Simulation summary

monoclinic InGaAl₂N₄ [No. 12], at 8 GPa | HSE06 | volume: 9.3 Å³/atom
tetragonal MoRu₂Ni₂ [No. 107], +4.5% shear strain between [001] and [110] | PET-OMat-S (machine-learned potential) | lowest optical phonon at the zone centre (negative if imaginary): 105.2 cm⁻¹
rhombohedral Mg₂Sn₃ [No. 166] | r2SCAN | formation energy: 0.03 eV/atom
Pb2SnSSe2 [Imm2] | r2SCAN (remark: doubtful: the gap is so narrow that the bands may be inverted) | mean electron effective mass: 0.11 m_e
HfTiO4 [I41md], +3.6% uniaxial strain along [001] | HSE06+BSE | binding energy of the lowest direct exciton: 0.535 eV | energy of the lowest bright exciton: 3.484 eV | refractive index at 589 nm with excitons: 2.411; vs lab value: HfTiO4 (orthorhombic, Pbcn): refractive index 2.2 (film, at 550 nm, annealed, XPS Hf:Ti 0.38:0.62)
rhombohedral Bi₃InSe₆ [No. 160] | optB88-vdW | formation energy: -0.40 eV/atom
orthorhombic Ca₂ThS₄ [No. 65], -3% uniaxial strain along [001] | r2SCAN | longest distance from Th to its first shell of neighbours: 2.789 Å | mean transverse strain: 0.820 %
pseudowollastonite-type SrSiO₃, +2.4% biaxial strain in the (001) plane | AM05 | calculated smallest direct gap: 4.803 eV
Sc2CoPt3Ag2 [Fmmm] | PET-OMat-S (machine-learned potential) | elastic Debye temperature: 303.4 K
hexagonal MnNbAl [No. 194], on the lattice of TiNbAl | HSE06 | net magnetic moment: 0.91 μB/atom
hexagonal WPd₃ [No. 194], on the lattice of WRh3 | PBEsol | density of states within about 0.2 eV of the Fermi level: 0.813 states/eV per atom
orthorhombic PtSi₂ [No. 58] | PBEsol | density of states within about 0.2 eV of the Fermi level: 0.329 states/eV per atom | shear modulus (Hill average): 71.37 GPa | Young's modulus (Hill average): 187.3 GPa | Poisson's ratio (Hill average): 0.312 | longitudinal speed of sound in a polycrystal: 5.444 km/s | transverse speed of sound in a polycrystal: 2.844 km/s
monoclinic Ag₃BiS₂Te₂ [No. 5] | PBEsol | lattice constant a: 13.41 Å | lattice constant b: 6.046 Å | lattice constant c: 6.166 Å | density: 6.316 g/cm³ | mean distance to the nearest neighbour: 2.544 Å | β of the conventional cell: 116.4 °
RbK2I3 [P-3m1] | vdW-DF | volume: 48.6 Å³/atom
tetragonal Ba₂GaO₃Cl [No. 129], on the lattice of Ba2ScO3Cl | r2SCAN (remark: without LO-TO splitting) | highest zone-center phonon frequency: 636 cm-1
monoclinic TiTa₄Mo [No. 12], +1.5% uniaxial strain along [100] | HSE06 | volume: 17.5 Å³/atom
orthorhombic CeIrPt [No. 74] | PBEsol | density: 16.12 g/cm³ | mean distance to the nearest neighbour: 2.818 Å | lattice constant a: 5.302 Å | lattice constant b: 5.403 Å | lattice constant c: 7.587 Å | mean distance from the Ce site to its 16 nearest neighbours: 3.175 Å
Nb4CN [I-4m2] | PET-OMAD-S (machine-learned potential) | shear modulus (Hill average): 69.70 GPa | Young's modulus (Hill average): 186.9 GPa | elastic constant C11: 384.1 GPa | elastic constant C12: 157.1 GPa | elastic constant C13: 136.7 GPa | elastic constant C33: 215.2 GPa
orthorhombic LiTiNO [No. 59] | r2SCAN | calculated band gap: 1.41 eV
tetragonal KNiF₂Cl₂ [No. 123] | PBEsol (remark: without LO-TO splitting) | highest zone-center phonon frequency: 476 cm-1
rhombohedral SrNiAgGa [No. 160] | MACE-MPA-0 (machine-learned potential) | shear modulus (Hill average): 21.63 GPa | Young's modulus (Hill average): 56.50 GPa | elastic constant C11: 95.50 GPa | elastic constant C12: 42.72 GPa | elastic constant C13: 26.90 GPa | elastic constant C33: 65.93 GPa
orthorhombic Au₂SnGeTe₄ [No. 42] | PBEsol | density of states within about 0.2 eV of the Fermi level: 0.226 states/eV per atom
orthorhombic RbH₂SI [No. 51] | DSH | calculated band gap: 6.72 eV
trigonal Ba₃SrNb₂O₉ [No. 164], +2.4% biaxial strain in the (0001) plane, other dimensions held | PBEsol | lowest optical phonon at the zone centre (negative if imaginary): -96.54 cm⁻¹ | mean electronic relative permittivity: 4.488 | long-wavelength refractive index (mean over directions): 2.119 | birefringence (extraordinary less ordinary index): -0.128